r2SCAN with HSE06 band edges run on α-quartz GeO2 (P3121), interstitial Si, in the growth that favours it most, with chemical potentials relative to the elements of -3.78 eV for Si (remark: a lower state may be missing; the guest may have taken a host atom's site; not checked against measurements) finished: energy of formation for net charge +2 with the electron chemical potential at the VBM = -3.36 eV, formation energy for E_F in the middle of the band gap = 2.12 eV
hybrid DFT (HSE06) run on zinc-blende SiGe (F-43m), Si-site Cr, an ordered alloy, in its lowest form at each charge (remark: not checked against measurements) finished: lowest principal elastic dipole moment at charge -1 and E_F = E_v (positive sign: defect expands the lattice) = -0.3 eV, middle principal elastic dipole moment at charge -1, Fermi level at VBM (sign convention: positive expands the crystal) = 0.5 eV, highest principal component of the elastic dipole tensor, P_max (charge state -1, Fermi level at the valence band maximum, positive for expansion of the host) = 8.9 eV
hybrid DFT (HSE06) run on monoclinic hafnia (P2_1/c), Hf-site B, net spin 2 μB at charge +1 and 1 μB at charge 0 (remark: it has rearranged away from the named sites; the same atoms are lower as another defect; the host itself traps this carrier about as well) finished: donor level (+/0) above E_v = 0.46 eV, donor level (+/0) below E_c = 5.26 eV
DFT (r2SCAN) run on amorphous InGaZnO4 of low density (4.75 g/cm³), O atom (bonded to 1 In, 1 Ga and 1 Zn; 3.98 Å from the defect) at interstitial H (charge +1; as a hydroxyl; nearest metals Zn at 2.4 Å, In at 2.5 Å, Zn at 2.6 Å, Ga at 3.3 Å and Ga at 3.7 Å) (remark: such values missed their lab check; a learned potential made the glass) finished: electric quadrupole coupling constant C_Q of the O-17 nucleus = 3.45 MHz, EFG asymmetry parameter η = 0.84